Simulation summary

According to DFT-PBEsol, MnFeCo$_3$Ni$_3$ [R-3m] has an electronic density of states near the Fermi level (within about 0.2 eV) of 1.178 states/eV per atom, a spin polarisation of the electronic states near the Fermi level of -12.00 % and a max. atomic spin moment m$_s$ of 2.714 Bohr magnetons. At the DFT-PBE level, Cu2Ag5In3 [Pm] (+3% biaxial strain in the (001) plane, other dimensions held) shows an electronic density of states near the Fermi level (within about 0.2 eV) of 0.344 states/eV per atom, an energy difference ΔE with respect to the unstrained lattice of 13.01 meV/atom and a mean in-plane normal stress in the tension-positive convention of 3.297 GPa. At the DFT-PBEsol level, Sc$_2$Nb$_2$AuCu [Cm] (biaxially strained by -1.5% in the (001) plane) (remark: doubtful: the average over energy may be far from the value at the Fermi level itself, and can even change the other way) shows an electronic density of states near the Fermi level (within about 0.2 eV) of 0.625 states/eV per atom. According to LAK, FeCoNi2 [R-3m] has an electronic density of states near the Fermi level (within about 0.2 eV) of 0.849 states/eV per atom, a mean magnitude of the group velocity on the Fermi surface of 3.689 10⁵ m/s, a spin polarisation of the electronic states near the Fermi level of -72.36 % and a max. atomic spin moment m$_s$ of 2.859 Bohr magnetons. At the SCAN level, B1 neodymium monosulfide (under uniaxial strain of +2.4% in the [001] direction) shows an electronic density of states near the Fermi level (within about 0.2 eV) of 1.217 states/eV per atom, a mean magnitude of the group velocity on the Fermi surface of 2.324 10⁵ m/s, a spin polarisation of the electronic states near the Fermi level of 74.74 % and a max. atomic spin moment m$_s$ of 2.940 Bohr magnetons. According to rVV10, Ag (elemental silver) [C2/m] (biaxially strained by -2.4% in the (001) plane) has an electronic density of states near the Fermi level (within about 0.2 eV) of 0.277 states/eV per atom, a mean magnitude of the group velocity on the Fermi surface of 13.94 10⁵ m/s, an energy difference ΔE with respect to the unstrained lattice of 6.222 meV/atom and a mean in-plane normal stress in the tension-positive convention of -2.359 GPa. At the DFT-PBE level, ScBi (scandium monobismuthide) [Fm-3m] shows an electronic density of states near the Fermi level (within about 0.2 eV) of 0.195 states/eV per atom and a mean magnitude of the group velocity on the Fermi surface of 6.559 10⁵ m/s. According to DFT-PBEsol, VMn [Pm-3m] (+3.6% shear strain between [001] and [110]) (remark: doubtful) has an electronic density of states near the Fermi level (within about 0.2 eV) of 0.360 states/eV per atom. At the DFT-PBEsol level, Ba2NiMoSe6 [Fm-3m] shows an electronic density of states near the Fermi level (within about 0.2 eV) of 0.851 states/eV per atom, a spin polarisation of the electronic states near the Fermi level of 19.27 % and a max. atomic spin moment m$_s$ of 0.480 Bohr magnetons. According to vdW-DF2, IrO$_2$ (iridium dioxide) [P4$_2$/mnm] (at 2 GPa) has an electronic density of states near the Fermi level (within about 0.2 eV) of 0.566 states/eV per atom. According to vdW-DF2, Ga$_2$Se$_2$Te [R3m] has an electronic density of states near the Fermi level (within about 0.2 eV) of 0.304 states/eV per atom. According to vdW-DF-cx, Ge$_2$SbGaTe$_5$ [P3m1] (-1.5% biaxial (0001) strain at constant perpendicular cell length) has an electronic density of states near the Fermi level (within about 0.2 eV) of 0.302 states/eV per atom. According to DFT (LDA), CaSrMn$_2$O$_6$ [P4/mmm] (remark: not the ground state; doubtful) has an electronic density of states near the Fermi level (within about 0.2 eV) of 0.399 states/eV per atom and a spin polarisation of the electronic states near the Fermi level of 72.64 %. According to DFT (r2SCAN), MnZnTe$_2$ [P-3m1] (remark: not the ground state) has an electronic density of states near the Fermi level (within about 0.2 eV) of 0.171 states/eV per atom, a mean magnitude of the group velocity on the Fermi surface of 4.648 10⁵ m/s, a spin polarisation of the electronic states near the Fermi level of 40.99 % and a max. atomic spin moment m$_s$ of 4.306 Bohr magnetons. According to DFT-PBE, AgCu$_2$Ga [F-43m] (at the lattice parameters of AgCu$_2$Al) has an electronic density of states near the Fermi level (within about 0.2 eV) of 0.275 states/eV per atom and a mean magnitude of the group velocity on the Fermi surface of 11.90 10⁵ m/s. At the WC level, bcc elemental sodium shows an electronic density of states near the Fermi level (within about 0.2 eV) of 0.459 states/eV per atom and a mean magnitude of the group velocity on the Fermi surface of 10.68 10⁵ m/s. At the DFT-PBEsol level, Pt$_2$Si$_3$ [P6$_3$/mmc] shows an electronic density of states near the Fermi level (within about 0.2 eV) of 0.289 states/eV per atom. According to DFT (r2SCAN), HfMoN$_2$ [P-6m2] has an electronic density of states near the Fermi level (within about 0.2 eV) of 0.565 states/eV per atom and a mean magnitude of the group velocity on the Fermi surface of 2.806 10⁵ m/s. At the DFT-PBEsol level, Zr$_2$TaNbSi$_4$ [P2/m] shows an electronic density of states near the Fermi level (within about 0.2 eV) of 0.584 states/eV per atom. According to DFT-PBEsol, Fe2PtPd [Pmmm] (on the lattice of Fe2PtNi) has an electronic density of states near the Fermi level (within about 0.2 eV) of 0.618 states/eV per atom, a mean magnitude of the group velocity on the Fermi surface of 4.573 10⁵ m/s, a spin polarisation of the electronic states near the Fermi level of -28.67 % and a max. atomic spin moment m$_s$ of 2.722 Bohr magnetons. At the DFT (LDA) level, delta-AuSn shows an electronic density of states near the Fermi level (within about 0.2 eV) of 0.312 states/eV per atom and a mean magnitude of the group velocity on the Fermi surface of 11.45 10⁵ m/s. At the rVV10 level, Co$_2$Au$_3$In$_3$ [P3m1] (under uniaxial strain of +1.5% in the [0001] direction) shows an electronic density of states near the Fermi level (within about 0.2 eV) of 0.653 states/eV per atom, a spin polarisation of the electronic states near the Fermi level of -29.10 %, a max. atomic spin moment m$_s$ of 1.766 Bohr magnetons and a stress along the uniaxial loading direction (positive for tension) of 0.152 GPa. According to revPBE, IrAg [P-6m2] (at the lattice parameters of CoAg) has an electronic density of states near the Fermi level (within about 0.2 eV) of 1.249 states/eV per atom and a max. atomic spin moment m$_s$ of 0.000 Bohr magnetons. At the vdW-DF level, Si$_3$C$_2$Ge [I-4m2] (under uniaxial strain of -0.8% in the [110] direction) shows an electronic density of states near the Fermi level (within about 0.2 eV) of 0.191 states/eV per atom.